DFT results

1. OH-terminated α-cristobalite SiO2(101) with 4.9 single Si-OH groups per nm², band of the O-H stretch of weakly hydrogen-bonded OH bonded to Si (one mode per cell) at the reacting site after the step O-SiMe3* + AlMe2(OiPr) → O-AlMe(OiPr)* + SiMe4 (earlier: SiMe3(NMe2) binds at O-H and loses NMe2 as HNMe2), in-plane cell area of 1.6 nm²: r²SCAN+rVV10 (remark: not checked against measurements; the product may have lower forms) I_IR per cell (E ⊥ surface) 18 km/mol